Computed values

triclinic Mo3NbSe6Te2 (P1, No. 1), P on the Se site (site 1 of 6), 1 of 12 replaced by r²SCAN+D3(BJ) (remark: doubtful: the average over energy may be far from the value at the Fermi level itself, and can even change the other way) -> density of states within about 0.4 eV of the Fermi level 0.365 states/eV per atom
hexagonal MgSSeZn (P63mc, No. 186), (10-10) surface plane, thickness t = 3.5 Å by DFT-HSE06 -> calculated band gap 3.86 eV
monoclinic Li3Ni2O6Sb (C2/m, No. 12), neutral Ni vacancy, 36-atom supercell by TASK -> net spin moment of the cell 7.987 μB, largest spin moment on one atom 1.634 μB
SrCaCr2O8 (I-4m2), (100) surface, 11.1 Å film by HSEsol -> ionization potential 8.36 eV
monoclinic cobalt manganese sulfide (CoMnS3) (P21/m, No. 11), (010) surface plane, thickness t = 8.2 Å by DFT-PBEsol (remark: doubtful) -> work function 5.41 eV
monoclinic AlGaHgSe2Te2 (C2, No. 5) by DFT-PBEsol -> volume 28.6 Å³/atom
rhombohedral calcium tantalum nitride (CaTaN2) (R-3m, No. 166) by DFT-PBEsol -> volume 11.8 Å³/atom
La3CuSiS7 (P63), Ga substituting for Si, 1 in 4 by DFT-HSE06 -> calculated widest gap near the Fermi level 2.642 eV, calculated gap between filled and empty levels 0.000 eV
orthorhombic ordered Mo0.5W0.5Pd2 (Pmmn, No. 59) by DFT-PBEsol -> volume 14.6 Å³/atom
orthorhombic yttrium gallium oxide (Y3GaO) (Cmcm, No. 63) by DFT-HSE06 -> calculated band gap 0.00 eV
Cu3N (Pm-3m), Co substituting for Cu, 1 in 24 by DFT-r2SCAN -> lattice constant a 3.787 Å, mean distance from the doped site to its 2 nearest neighbours 1.872 Å, change in volume per atom -0.143 %
rhombohedral CoGaMo4S6Se2 (R3m, No. 160) by DFT-PBEsol -> volume 17.5 Å³/atom
Cr2PdTe6 (P-31m), sheet, 1 layer by rVV10 -> work function 5.18 eV
rhombohedral cadmium mercury zinc telluride (CdHg3ZnTe5) (R3m, No. 160), Bi on the Te site (site 4 of 5), 1 of 20 replaced by DFT (LDA) -> calculated gap between filled and empty levels 0.000 eV
tetragonal Ti-Nb-Au compound Ti5Nb2Au (I4/mmm, No. 139), neutral Ti vacancy (next to 8 Ti), 32-atom supercell by DFT-PBEsol -> density of states within about 0.4 eV of the Fermi level 1.410 states/eV per atom
Co3Ni (Pmmn), (100) surface, 11.9 Å film by DFT-r2SCAN -> mean distance to the nearest neighbour 2.413 Å, distance between the film's outermost nuclei 10.04 Å, shortest distance between two atoms 2.379 Å